DFT results

When MgAgAs-type TiPtGe (+2% axial strain in the [001] direction) is calculated with HSE06 (remark: without LO-TO splitting), the highest-frequency Γ mode without LO–TO splitting is 252 cm⁻¹.
When MnCo2AuN (space group P4/mmm) is calculated with r²SCAN (remark: doubtful: two programs disagree under PBEsol; without LO-TO splitting), the highest-frequency Γ mode without LO–TO splitting is 640 cm⁻¹.
We ran SevenNet-l3i5 (machine-learned potential) on MAX-phase Ta2GaC (+2.4% isotropic strain within the (0001) plane) (remark: without LO-TO splitting) and found that its highest-frequency Γ mode without LO–TO splitting is 565 cm⁻¹.
We ran r²SCAN on NaCl-type HfC (+1% isotropic strain within the (111) plane) (remark: without LO-TO splitting) and found that its highest-frequency Γ mode without LO–TO splitting is 410 cm⁻¹.
We ran PBEsol on Cs2BaCl2Br2 (space group I4/mmm) (remark: without LO-TO splitting) and found that its highest-frequency Γ mode without LO–TO splitting is 231 cm⁻¹.
We ran r²SCAN on ScGaAlN3 (space group P3m1) (-0.5% axial strain in the [1-100] direction) (remark: without LO-TO splitting) and found that its highest-frequency Γ mode without LO–TO splitting is 728 cm⁻¹.
When InGaPSb (space group P21/m) is calculated with PET-OMat-S (machine-learned potential) (remark: without LO-TO splitting), the highest-frequency Γ mode without LO–TO splitting is 299 cm⁻¹.
When NaLaBi2O6 (space group R3) is calculated with SevenNet-0 (machine-learned potential) (remark: without LO-TO splitting), the highest-frequency Γ mode without LO–TO splitting is 419 cm⁻¹.